B2MgO6Ti [R-3, No. 148], +0.8% biaxial strain in the (11-20) plane | DFT (PBE) | ΔE vs. the undeformed cell 0.873 meV atom⁻¹ | average of the two in-plane principal stresses (tension taken as positive) 2.242 GPa
Ge5Si3 [P3m1], +1.6% uniaxial strain along [1-100], other dimensions held | Tersoff (force field) | ΔE vs. the undeformed cell 2.777 meV atom⁻¹ | uniaxial stress (tension positive) 2.554 GPa
tungsten molybdenum oxide (W2MoO9) [Cmmm, No. 65], -2.25% uniaxial strain along [010] | PET-OMAD-S (machine-learned potential) | ΔE vs. the undeformed cell 8.305 meV atom⁻¹ | uniaxial stress (tension positive) -7.885 GPa
cesium rubidium bromide (Cs5RbBr6) [P2/m, No. 10], -2.4% uniaxial strain along [100], other dimensions held | PW91 | ΔE vs. the undeformed cell 2.070 meV atom⁻¹ | uniaxial stress (tension positive) -0.717 GPa
intermetallic LaNiGa2 [Cmmm, No. 65], +0.75% biaxial strain in the (001) plane | MACE-MPA-0 (machine-learned potential) | ΔE vs. the undeformed cell 1.151 meV atom⁻¹ | average of the two in-plane principal stresses (tension taken as positive) 1.204 GPa
intermetallic ScFeRh [Imma, No. 74], -1.5% biaxial strain in the (001) plane | PET-OMat-S (machine-learned potential) | ΔE vs. the undeformed cell 3.496 meV atom⁻¹ | average of the two in-plane principal stresses (tension taken as positive) -2.395 GPa
ordered HfSSe0.5Te0.5 [P3m1, No. 156], +2.4% biaxial strain in the (0001) plane | DFT-LDA | ΔE vs. the undeformed cell 10.99 meV atom⁻¹ | average of the two in-plane principal stresses (tension taken as positive) 3.041 GPa
HfO4Si [Cmmm, No. 65], +2.4% biaxial strain in the (100) plane, other dimensions held | DFT (PBE) | ΔE vs. the undeformed cell 19.10 meV atom⁻¹ | average of the two in-plane principal stresses (tension taken as positive) 12.09 GPa
N2NbSY [P-6m2, No. 187], +0.5% uniaxial strain along [0001] | MACE-MPA-0 (machine-learned potential) | ΔE vs. the undeformed cell 0.177 meV atom⁻¹ | uniaxial stress (tension positive) 0.739 GPa
Li2NiIn [F-43m], +2.4% biaxial strain in the (111) plane | SevenNet-0 (machine-learned potential) | ΔE vs. the undeformed cell 5.082 meV atom⁻¹ | average of the two in-plane principal stresses (tension taken as positive) 2.188 GPa
tungsten sulfide (WS2), atomically thin sheet, +0.5% biaxial strain in its plane | GFN1-xTB (tight binding) | ΔE vs. the undeformed cell 0.636 meV atom⁻¹ | average in-plane stress σ2D (+ tensile, − compressive) 0.680 N/m
In2GaAs2Sb [Cm], +1.6% biaxial strain in the (100) plane | DFT (PBEsol) | ΔE vs. the undeformed cell 4.589 meV atom⁻¹ | average of the two in-plane principal stresses (tension taken as positive) 1.623 GPa
molybdenum telluride (MoTe2), atomically thin sheet, -1.6% uniaxial strain in its plane, at right angles to a shortest lattice vector | DFT (r2SCAN) | ΔE vs. the undeformed cell 2.684 meV atom⁻¹ | uniaxial stress (tension positive) -1.369 N/m
alpha-NaOH [Cmcm], -1% uniaxial strain along [100] | DFT (PBE) | ΔE vs. the undeformed cell 0.240 meV atom⁻¹ | uniaxial stress (tension positive) -0.744 GPa
4H-CSi [P6_3mc, No. 186], +1.6% biaxial strain in the (0001) plane | DFT (PBEsol) | ΔE vs. the undeformed cell 9.255 meV atom⁻¹ | average of the two in-plane principal stresses (tension taken as positive) 8.973 GPa
gray antimony (Sb), +1% biaxial strain in the (0001) plane | DFT (PBEsol) | ΔE vs. the undeformed cell 1.887 meV atom⁻¹ | average of the two in-plane principal stresses (tension taken as positive) 1.001 GPa
mercury zinc telluride (Hg2ZnTe3) [Imm2, No. 44], -1.5% uniaxial strain along [100] | MACE-MPA-0 (machine-learned potential) | ΔE vs. the undeformed cell 1.058 meV atom⁻¹ | uniaxial stress (tension positive) -0.656 GPa
ordered In0.25Ga0.25Al0.5Sb [P-4m2, No. 115], +2% uniaxial strain along [110] | PET-OMAD-S+D3(BJ) (machine-learned potential) | ΔE vs. the undeformed cell 1.641 meV atom⁻¹ | uniaxial stress (tension positive) 0.920 GPa
hafnium zirconium niobium nitride (HfZr2Nb2N5) [Immm, No. 71], +1% biaxial strain in the (001) plane | PET-OMat-S (machine-learned potential) | ΔE vs. the undeformed cell 3.007 meV atom⁻¹ | average of the two in-plane principal stresses (tension taken as positive) 4.144 GPa
rock-salt NY, -0.8% uniaxial strain along [110] | DFT (PBEsol) | ΔE vs. the undeformed cell 0.967 meV atom⁻¹ | uniaxial stress (tension positive) -2.490 GPa
iron cobalt silicide (Fe3Co3Si2) [R3m, No. 160], -1% biaxial strain in the (0001) plane | MACE-MPA-0 (machine-learned potential) | ΔE vs. the undeformed cell 3.381 meV atom⁻¹ | average of the two in-plane principal stresses (tension taken as positive) -4.979 GPa
1T-HfS2 [P-3m1], -1% uniaxial strain along [1-100] | r2SCAN+D3(BJ)-ATM | ΔE vs. the undeformed cell 1.025 meV atom⁻¹ | uniaxial stress (tension positive) -1.457 GPa
ordered Cs0.5Rb0.5Cl4 [Pc, No. 7], -0.75% biaxial strain in the (100) plane | DFT (PBE) | ΔE vs. the undeformed cell 0.239 meV atom⁻¹ | average of the two in-plane principal stresses (tension taken as positive) -0.048 GPa
ordered Sn0.25Si0.25Ge0.5 [P3m1, No. 156], +2.4% uniaxial strain along [11-20], other dimensions held | DFT (PBE) | ΔE vs. the undeformed cell 4.947 meV atom⁻¹ | uniaxial stress (tension positive) 2.446 GPa